DFT results

With ωB97X-D3(BJ), we obtain for gaseous CF3OCF3 (name: bis(trifluoromethyl) ether) a Hirshfeld charge on each F atom of -0.06 e, a Hirshfeld charge on each C atom of 0.29 e and a Hirshfeld charge on the O atom of -0.17 e.
With ωB97X-D3(BJ), we obtain for gaseous N2F4⁺ (doublet, cation of: tetrafluorohydrazine) a Hirshfeld charge on each F atom of 0.12 e, a Hirshfeld charge on each N atom of 0.25 e, a Hirshfeld spin population on each F atom of 0.09 and a Hirshfeld spin population on each N atom of 0.32.